First-principles data

Task: estimate the r²SCAN+rVV10 result for the band of the rock of CH3 bonded to N (mixed with the antisymmetric deformation of CH3 bonded to N; Si-N stretch of N bonded to two C and Si; the highest in wavenumber of 4 such; one mode per cell) at the reacting site after the step O-H* + SiMe2(NMe2)2 → O-SiMe(NMe2)2* + CH4 on a-SiO2 with 4.1 surface OH sites per nm² (computational cell 1.5 nm² in area) (remark: not checked against measurements; one small patch, and a learned potential made the glass; the product may have lower forms).
Answer: IIR per cell (E ⊥ surface) 5.0 km/mol